Crystal  Symmetry  System  Theory  Remark  Result
(110) ZrTa<sub>2</sub>Nb<sub>3</sub> surface  P4/mmm  4.7 Å thin film  r2SCAN  doubtful  density of states N(E) averaged over approximately E<sub>F</sub> ± 0.2 eV 1.288 states/eV per atom
CaAg<sub>2</sub>Ga<sub>2</sub>  I4/mmm  tin substitutional on gallium, substitution level 1/18  r²SCAN+SOC  doubtful: it includes the strain energy of another functional's geometry  substitution energy 0.08 eV
YRh<sub>5</sub>SnP<sub>2</sub>  P4/mmm  gallium substitutional on tin, substitution level 1/4  SG4  doubtful: it includes the strain energy of another functional's geometry  substitution energy 0.50 eV
Zr<sub>2</sub>Mo<sub>3</sub>Si<sub>4</sub>  P2<sub>1</sub>/c  -  PBEsol  -  atomic volume 15.4 Å3/atom
InAl<sub>2</sub>GaAs<sub>2</sub>Sb<sub>2</sub>  Cm  -  HSE06  -  electron effective mass m* 0.12 m₀
Mo6CoAg  Pm-3  neutral Ag-on-Co antisite, 32-atom cell  PBEsol  -  density of states N(E) averaged over approximately E<sub>F</sub> ± 0.4 eV 0.997 states/eV per atom; spin polarization near E<sub>F</sub> -3.16 %
LaIn<sub>2</sub>BiSe<sub>4</sub>  P2/m  -  PBEsol0  -  calculated E<sub>gap</sub> 0.91 eV
Pt<sub>2</sub>AuZn<sub>6</sub>  C2/m  aluminum substitutional on zinc (next to 3 Au, 4 Pt and 5 Zn), substitution level 1/24  HSE06  -  density of states N(E) averaged over approximately E<sub>F</sub> ± 0.4 eV 0.223 states/eV per atom
Ni<sub>13</sub>Au<sub>3</sub>  Amm2  platinum substitutional on gold (next to 2 Au and 10 Ni), substitution level 1/6  r2SCAN  doubtful: the average over energy may be far from the value at the Fermi level itself, and can even change the other way  spin polarization near E<sub>F</sub> -73.33 %
Ta<sub>3</sub>Mo  Immm  -  PET-OMat-S (machine-learned potential)  -  atomic volume 17.6 Å3/atom
Cd5S3SeTe  Imm2  (100) surface, 6.4 Å film  HSE06  -  IP 5.76 eV
(010) TlNi<sub>3</sub>O<sub>6</sub> surface  C2/m  8.4 Å thin film  HSE06  -  calculated E<sub>gap</sub> 1.38 eV